Formula, Symmetry, Functional, Absolute value of eQV_zz/h at the arsenic nucleus [MHz], As NQR frequency ν_NQR (highest line) [MHz]
MoO(AsO₄), "P4/n, #85", r²SCAN+U+rVV10, 14.1, 7.04